DFT results

Compound, Case, Functional, Remark, Result
clean Ru(0001), "band of the antisymmetric Mo-F stretch of F bonded to Mo and Ru (mixed with the Ru-F stretch of F bonded to Mo and Ru; skeletal bend at Mo bonded to five F and three Ru; the lower in wavenumber of 2 such; one mode per cell) at the reacting site after the step MoF6 → MoF5* + F*, cell area 1.0 nm²", rev-vdW-DF2, not checked against measurements; the product may have lower forms, absolute IR intensity A per cell (E-field perpendicular to the surface) 0.0 km/mol
"hydroxylated α-cristobalite SiO2(101) (single silanols, 4.9 OH/nm²)", "band of the C-H stretch of CH bonded to two C and O (3 modes per cell) at the reacting site after the step O-H* + Hf(OiPr)4 → O-Hf(OiPr)3* + iPrOH, cell area 1.6 nm²", r2SCAN+rVV10, not checked against measurements; the product may have lower forms, absolute IR intensity A per cell (E-field perpendicular to the surface) 40 km/mol
hydroxylated α-Al2O3(0001) with a bridging OH density of 15.3 nm⁻², "band of the bend of OH bonded to two Al and Hf (mixed with the bend of OH bonded to two Al; the lower in wavenumber of 2 such; 2 modes per cell) at the reacting site before the step O-H* + (O)2HfCl2* → (O)3HfCl* + HCl (earlier: HfCl4 binds at O-H and loses Cl as HCl, then the grafted group loses Cl as HCl to another O-H), cell area 1.4 nm²", PBEsol, "not checked against measurements; rough, from few k-points", IR intensity per cell summed over both in-plane directions 950 km/mol
"hydroxylated monoclinic HfO2(-111), with 2.3 terminal OH and 2.3 bridging OH per nm²", "band of the O-H stretch of OH bonded to Hf (one mode per cell) at the reacting site before the step O-H* + RuCp2 → O-Ru(C5H5)* + CpH, 1.3 nm² cell", r2SCAN+rVV10, not checked against measurements, absolute IR intensity A per cell (E-field perpendicular to the surface) 9.8 km/mol
amorphous InGaZnO4 with 6.9 OH per nm², "band of the Al-O stretch of O bonded to Al, Ga and In (mixed with the In-O stretch of O bonded to Al, Ga and In; one mode per cell) at the reacting site after the step O-AlMe(OiPr)* + H2O → O-Al(OH)(OiPr)* + CH4 (earlier: AlMe2(OiPr) monomer binds at O-H and loses Me as CH4), 1.2 nm² cell", PBEsol, "not checked against measurements; one small patch, and a learned potential made the glass; the product may have lower forms", absolute IR intensity A per cell (E-field perpendicular to the surface) 20 km/mol
bare silicon (001) surface with a 2×1 reconstruction, "band of the wag of GeH2 bonded to two Ge (one mode per cell) at the reacting site after the step Ge2H6(g) → Ge2H5* + H* (at neighbouring atoms of two dimers in one row (bare Si and bare Ge)), cell area 2.4 nm²", rev-vdW-DF2, not checked against measurements; the product may have lower forms, absolute IR intensity A per cell (E-field perpendicular to the surface) 42 km/mol
clean Ir(111), "band of the antisymmetric deformation of CH3 bonded to Al (2 modes per cell) at the reacting site before the step Cl* + AlMe2* → AlMe2Cl (earlier: AlMe2Cl monomer dissociates at its bond to Cl), cell area 1.0 nm²", rev-vdW-DF2, not checked against measurements, absolute IR intensity A per cell (E-field perpendicular to the surface) 0.1 km/mol
β-Si3N4(0001) with 6.0 NH2 and 6.0 NH per nm², "band of the Si-N stretch of NH2 bonded to Hf and Si (4 modes per cell) at the reacting site after the step N-H* + HfCl4 → N-HfCl3* + HCl, 1.5 nm² cell", PBEsol, "not checked against measurements; the product may have lower forms; rough, from few k-points", IR intensity per cell summed over both in-plane directions 770 km/mol